| formula | symmetry | system | method | remark | result |
|---|---|---|---|---|---|
| OH-terminated α-cristobalite SiO2(101) with 4.9 OH nm⁻² as single silanols | - | reaction O-AlBr2* + NH3 → O-AlBr(NH2)* + HBr (co-reactant's ligand exchange; following O-H* + AlBr3 → O-AlBr2* + HBr; the grafted Al is bonded to one O and one OH of the surface), simulation cell of area 1.63 nm² | RPBE//r2SCAN+rVV10 | not checked against measurements | overall reaction energy at the most favourable site found (isolated reactants → isolated products) 0.62 eV |
| monoclinic hafnium(IV) oxide | P21/c | carbon–strontium defect pair (C_{O}–Sr_{Hf}), charge -1, spin 1/2, on the O site with 3 Hf at a mean 2.08 Å, about C1 symmetry, nucleus: Hf with 7 O at 2.04 to 2.23 Å, 3.11 Å from the atom with the most spin | HSE06 | the isotropic part lacks core polarization | ¹⁷⁷Hf A-tensor eigenvalue of smallest magnitude 21.8 MHz; ¹⁷⁷Hf principal hyperfine coupling constant (middle by magnitude) 22.3 MHz; ¹⁷⁷Hf principal hyperfine coupling constant (largest in magnitude) 27.0 MHz |